With DFT-PBEsol, we obtain for interstitial Fe in wurtzite ZnO [P63mc] (charge +2, 4 unpaired electrons) a nearest-neighbor Fe–O distance of 1.85 Å, an iron–oxygen separation for the 2nd to 3rd closest neighbouring oxygen atoms of 2.22 Å, a distance from Fe to each of its 4th through 5th closest O neighbors of 2.24 Å, a nearest-neighbor Fe–Zn distance of 2.42 Å and an iron–zinc separation for the 2nd to 3rd closest neighbouring zinc atoms of 2.57 Å.